First-principles data

Within HSE06, the (110) surface of PdNiCu4 in P4/mmm (9.4 Å film) (remark: doubtful: it includes the strain energy of another functional's geometry) is found to have an E_surf of 1.5 J/m^2. a (11-20)-oriented hexagonal BaGeAs surface in P-6m2, no. 187 (9.2 Å thick layer) was studied in r2SCAN+SOC (remark: doubtful: it includes the strain energy of another functional's geometry), where its E_surf equals 0.3 J/m^2. Within LDA, the (010) surface of Tl2Cu2ZrS4 in C2/m (7.4 Å film) (remark: doubtful: it includes the strain energy of another functional's geometry) is found to have an E_surf of 0.6 J/m^2. a (100)-oriented tetragonal intermetallic VRuAg2 surface in P4/nmm, no. 129 (8.8 Å thick layer) was studied in r²SCAN, where its E_surf equals 1.8 J/m^2. Within r²SCAN, the (110) surface of MgHfZrAg in P4mm (6.7 Å film) is found to have an E_surf of 1.6 J/m^2. A (010)-oriented surface of monoclinic Pd5Te (palladium telluride) in C2/m, no. 12 (4.0 Å thick layer) was studied in PET-OMat-S (machine-learned potential), where its E_surf equals 1.3 J/m^2. a (110)-oriented tetragonal intermetallic Sc2PdAg surface in P4/mmm, no. 123 (9.4 Å thick layer) was studied in HSE06 (remark: doubtful: it includes the strain energy of another functional's geometry), where its E_surf equals 1.2 J/m^2. Within r2SCAN+D3(BJ), a (100)-oriented tetragonal PbCsCl2Br surface in P4/mbm, no. 127 (7.7 Å thick layer) (remark: doubtful: it includes the strain energy of another functional's geometry) is found to have an E_surf of 0.2 J/m^2.